Calculated properties

With PBE0-D3(BJ)//ωB97X-D3(BJ), we obtain for gaseous MoO(Me-amd)2 (name: bis(N,N'-dimethylacetamidinato)oxomolybdenum) (remark: not checked against measurements; the ion is at best metastable) a VDE (anion) of 0.42 eV. Calculations on gaseous CF3CH=CHF (name: (E)-1,3,3,3-tetrafluoropropene) with B2GP-PLYP-D3(BJ)//ωB97X-D3(BJ) (remark: not checked against measurements; the ion is at best metastable) yield a VDE (anion) of 0.93 eV. With CCSD(T)//ωB97X-D3(BJ), we obtain for gaseous NiI (name: nickel monoiodide) (remark: not checked against measurements; a ground state's spin is unsure; probably a little low, as the bonds to iodine come out too short) a VDE (anion) of 1.48 eV. With r2SCAN-D4//ωB97X-D3(BJ), we obtain for gaseous HNCO (name: isocyanic acid) (remark: not checked against measurements; the ion is at best metastable) a VDE (anion) of 0.88 eV. Calculations on gaseous MoCp(OH)2 (name: (cyclopentadienyl)dihydroxomolybdenum) with B2GP-PLYP-D3(BJ)//ωB97X-D3(BJ) (remark: not checked against measurements) yield a VDE (anion) of 1.08 eV. With B2GP-PLYP-D3(BJ)//ωB97X-D3(BJ), we obtain for gaseous IrCp(CO) (name: carbonyl(cyclopentadienyl)iridium) (remark: not checked against measurements) a VDE (anion) of 1.99 eV. Calculations on gaseous PtMe2 (name: dimethylplatinum) with ωB97M-V//ωB97X-D3(BJ) (remark: not checked against measurements; spin-contaminated) yield a VDE (anion) of 1.96 eV. Calculations on gaseous Ti(OiPr) (name: isopropoxotitanium) with B2GP-PLYP-D3(BJ)//ωB97X-D3(BJ) (remark: not checked against measurements) yield a VDE (anion) of 0.75 eV. Calculations on gaseous RhH2Cl (name: chlorodihydridorhodium) with B2GP-PLYP-D3(BJ)//ωB97X-D3(BJ) (remark: not checked against measurements) yield a VDE (anion) of 3.29 eV. Calculations on gaseous ZrCp (name: (cyclopentadienyl)zirconium) with B2GP-PLYP-D3(BJ)//ωB97X-D3(BJ) (remark: not checked against measurements) yield a VDE (anion) of 0.66 eV. Calculations on gaseous CuO2 (name: copper dioxide) with ωB97M-V//ωB97X-D3(BJ) (remark: not checked against measurements; the double hybrid and the other functionals disagree) yield a VDE (anion) of 3.33 eV. Calculations on gaseous SiMe3I (name: iodotrimethylsilane) with ωB97M-V//ωB97X-D3(BJ) (remark: not checked against measurements; spin-contaminated; the ion is at best metastable) yield a VDE of the anion (dissociated into weakly bound fragments) of 3.25 eV.